With GGA-PBE, we obtain for Al2CoFe (space group Fm-3m) a unit-cell parameter a of 5.719 Å, a ρ of 5.992 g/cm³, a ⟨dNN⟩ of 2.476 Å and a mean separation ⟨d⟩ between cobalt and its 8 closest neighbors of 2.476 Å.
Experimentally, the (110) surface of Ta (Im-3m) has a work function of 4.8 eV (single crystal, (110) face, linear temperature fit extrapolated to 0 K, thermionic emission). Calculations on the (110) surface of Ta (space group Im-3m) (13.9 Å film) with GGA-PBE yield an E_vac − EF of 4.9 eV.